Computed values

Calculations on rhombohedral CSbTi6 in R-3 with optB88-vdW (remark: doubtful: it includes the strain energy of another functional's geometry) yield an E_form of -0.42 eV atom⁻¹. Calculations on monoclinic HgMgS2Se2Zn2 in Cm with PBEsol yield an E_form of -0.73 eV atom⁻¹. Calculations on LiNbPt2 in P4/mmm with RPA@r²SCAN yield an E_form of -0.63 eV atom⁻¹. With HSE06, we obtain for trigonal Al4AuNi in P3m1 (remark: doubtful: it includes the strain energy of another functional's geometry) an E_form of -0.24 eV atom⁻¹. Calculations on tetragonal MgO7Pb2Si2 in P-421m with LDA yield an E_form of -2.65 eV atom⁻¹. With r²SCAN, we obtain for rhombohedral C2CaGeO6 in R-3 an E_form of -1.82 eV atom⁻¹. Calculations on HfMgTi2As2 in I4mm with LDA (remark: doubtful: it includes the strain energy of another functional's geometry) yield an E_form of -0.71 eV atom⁻¹. With PBEsol, we obtain for cubic perovskite BaMoO3 in Pm-3m an E_form of -2.49 eV atom⁻¹. Experiment gives it a formation enthalpy of -289 kcal/mol (298 K). Calculations on ZrPtAl in P-62m with PET-OMAD-S (machine-learned potential) yield an E_form of -1.05 eV atom⁻¹. With r²SCAN+rVV10, we obtain for trigonal S5Se3W2Zr2 in P3m1 an E_form of -1.06 eV atom⁻¹. Calculations on rhombohedral Hf2O10TiZr2 in R3m with PBEsol yield an E_form of -3.43 eV atom⁻¹. With MACE-MPA-0 (machine-learned potential), we obtain for marcasite-type N2Ru an E_form of 0.33 eV atom⁻¹.